Calculated properties

[hybrid DFT (HSE06)] Fe8Si3O16 (Pm, No. 6): computed smallest direct gap = 1.11 eV, density ρ = 4.75 g/cc
[DFT (PBE)] Rb2BeCl4 (P21/m, No. 11): computed smallest direct gap = 5.21 eV
[r2SCAN+U] KCoMnF7 (P-1, No. 2): computed smallest direct gap = 1.48 eV
[r2SCAN+U] LaCu3Fe4O12 (Im-3): computed smallest direct gap = 1.04 eV